First-principles data

r²SCAN predicts that orthorhombic RbBa$_{3}$O$_{2}$ (Pmmn) has a lowest principal plasma energy of 1.72 eV, a principal plasma energy ratio ħω_p,mid/ħω_p,max of 0.62, a solar absorptance of a flat surface of 57 %, a T$_{vis}$ (daylight, 10 nm thick film) of 88 %, a plasmonic figure of merit −ε′/ε″ at 633 nm of 0.53 and a reflectivity R(λ = 633 nm) of 37 %.